Calculated properties

We ran GGA-PBEsol on neutral Rh on the Zn site in NbRhPtZn intermetallic in I-4m2 (32-site supercell, all Δμ = 0 relative to the elemental phases) and found that its defect formation energy is -0.3 eV.

When a neutral Zn vacancy in CaAg2Zn2 in I4/mmm (25-atom cell, from the pure elements) is calculated with optB86b-vdW (remark: doubtful: it includes the strain energy of another functional's geometry), the defect formation energy is 0.8 eV.

We ran r²SCAN on a neutral Ga-site vacancy in rhodium gallium germanide (Rh₅Ga₂Ge) in Pbam (32-site supercell, all Δμ = 0 relative to the elemental phases) and found that its defect formation energy is 3.2 eV.

When a neutral Hf-site vacancy in hafnium tin sulfide (HfSn₂S₆) in P-3m1 (36-site supercell, all Δμ = 0 relative to the elemental phases) is calculated with rev-vdW-DF2, the defect formation energy is 8.9 eV.

When a neutral Mg-site vacancy (next to 4 Mg and 12 Zn) in Mg₃RuZn₈ intermetallic in P3m1 (36-site supercell, all Δμ = 0 relative to the elemental phases) is calculated with r2SCAN+SOC, the defect formation energy is 1.4 eV.

We ran GGA-PBEsol on a neutral Sr-site vacancy (20-fold site) in Sr₃Pd₈Au intermetallic in C2/m (36-site supercell, all Δμ = 0 relative to the elemental phases) and found that its defect formation energy is 4.2 eV.

We ran SCAN+rVV10 on neutral Ti on the Ag site in TiAgAl₂ intermetallic in P4/mmm (32-site supercell, all Δμ = 0 relative to the elemental phases) (remark: doubtful: it includes the strain energy of another functional's geometry) and found that its defect formation energy is 0.1 eV.

We ran BEEF-vdW on a neutral O-site vacancy (site 1 of 2) in SiO₂ in Im-3m (Si-rich limit, 24-atom supercell) and found that its defect formation energy is 1.7 eV.

When a neutral Zn-site vacancy (site 6 of 6) in Zn₃S₂Se in Pm (24-site supercell, all Δμ = 0 relative to the elemental phases) is calculated with GGA-PBEsol, the defect formation energy is 3.7 eV.

When a neutral Sb vacancy in Ba3Sr2Sb3 in P63/mcm (32-atom cell, from the pure elements) is calculated with HSE (remark: doubtful: it includes the strain energy of another functional's geometry), the defect formation energy is 3.6 eV.

We ran GGA-PBEsol on a neutral Co-site vacancy in Ru₆CoAg intermetallic in P4/mmm (32-site supercell, all Δμ = 0 relative to the elemental phases) and found that its defect formation energy is 3.2 eV.

We ran GGA-PBEsol on neutral Ga on the La site in lanthanum gallium antimonide (La₂GaSb₄) in P-4m2 (28-site supercell, all Δμ = 0 relative to the elemental phases) and found that its defect formation energy is 3.4 eV.

When a neutral Rb interstitial in rubidium uranium oxide (Rb₂UO₄) in I4/mmm (35-site supercell, all Δμ = 0 relative to the elemental phases) is calculated with r²SCAN (remark: doubtful: it includes the strain energy of another functional's geometry), the defect formation energy is 0.5 eV.

When a neutral As interstitial in Te₃As₄ in C2/m (As-rich limit, 42-atom supercell) is calculated with r2SCAN+D3(BJ) (remark: doubtful: it includes the strain energy of another functional's geometry), the defect formation energy is 1.8 eV.

When neutral B in an interstitial position in MgGa₁₂ intermetallic in Im-3 (Mg-rich limit, 52-atom supercell) is calculated with vdW-DF3-opt2 (remark: doubtful: it includes the strain energy of another functional's geometry), the defect formation energy is 1.9 eV.

We ran DFT-LDA on neutral Ag on the K site in potassium silver vanadium chloride (K₂AgVCl₆) in P-3m1 (30-site supercell, all Δμ = 0 relative to the elemental phases) (remark: doubtful: it includes the strain energy of another functional's geometry) and found that its defect formation energy is 3.9 eV.

When neutral He in an interstitial position in lutetium copper oxide (LuCuO₂) in P6₃/mmc (32-site supercell, all Δμ = 0 relative to the elemental phases) is calculated with GGA-PBEsol, the defect formation energy is 0.6 eV.

We ran r²SCAN on a neutral Y interstitial in LaY₂In₆ intermetallic in P6/mmm (27-site supercell, all Δμ = 0 relative to the elemental phases) (remark: doubtful) and found that its defect formation energy is 2.7 eV.

We ran r2SCAN+SOC on a neutral Sn-site vacancy in scandium zirconium tin carbide (ScZrSnC) in P-3m1 (32-site supercell, all Δμ = 0 relative to the elemental phases) (remark: doubtful: it includes the strain energy of another functional's geometry) and found that its defect formation energy is 2.1 eV.

When a neutral S-site vacancy (site 2 of 4) in Pb₆S₄SeTe in Cm (36-site supercell, all Δμ = 0 relative to the elemental phases) is calculated with vdW-DF (remark: doubtful: it includes the strain energy of another functional's geometry), the defect formation energy is 2.1 eV.

When neutral Hf on the Zr site (site 2 of 2) in Hf₃Zr₂SSe₉ in P3m1 (45-site supercell, all Δμ = 0 relative to the elemental phases) is calculated with r2SCAN+D3(BJ), the defect formation energy is 0.1 eV.

When a neutral Al vacancy (site 4 of 7) in Hf5Al11 in P4mm (32-atom cell, Hf-rich) is calculated with vdW-DF3-opt1 (remark: doubtful: it includes the strain energy of another functional's geometry), the defect formation energy is 1.2 eV.

When a neutral Ge interstitial in Sr2Rh3PdGe4 in P-4m2 (30-atom cell, from the pure elements) is calculated with r²SCAN, the defect formation energy is 1.8 eV.

When neutral Cu in an interstitial position in Ge₃P₄ in P-43m (Ge-rich limit, 28-atom supercell) is calculated with rSCAN (remark: doubtful: it includes the strain energy of another functional's geometry), the defect formation energy is -0.6 eV.